First-principles data

## a-HfO2/a-SiO2 stack, interstitial H (charge +1; 0.9 Å into the amorphous SiO2 from the interface; nearest its centre are H at 0.0 Å, O at 1.0 Å and O at 1.7 Å) in a stack
PBEsol on HSE06 geometries results
remark: atoms' shifts narrowly missed their lab check; one small model of the interface
defect-induced O 1s core-level binding energy shift (initial-state approximation, mean of 2 atoms at 2.9 Å from the defect centre, higher-valued of 2 groups there): 0.58 eV
defect-induced initial-state Hf 4f CLS of a single atom at 3.0 Å from the centre of the defect: 0.48 eV
defect-induced initial-state Si 2p CLS of a single atom at 3.0 Å from the centre of the defect: 0.52 eV
defect-induced initial-state O 1s CLS of a single atom at 3.2 Å from the centre of the defect: 0.28 eV
defect-induced initial-state O 1s CLS of a single atom at 3.3 Å from the centre of the defect: 0.22 eV
defect-induced initial-state O 1s CLS of a single atom at 3.4 Å from the centre of the defect: 0.41 eV